DFT results

Calculations on the SrNiCuSi (11-20) surface (space group P-6m2) (8.1 Å slab) with HISS yield a density of states within about 0.2 eV of the Fermi level of 0.387 states/eV per atom.

Calculations on the GdPdSb (10-10) surface (space group P6_3mc) (15.8 Å slab) with r²SCAN yield a density of states within about 0.2 eV of the Fermi level of 0.197 states/eV per atom, a spin polarisation near the Fermi level of 70.22 % and a largest spin moment on one atom of 7.109 μB.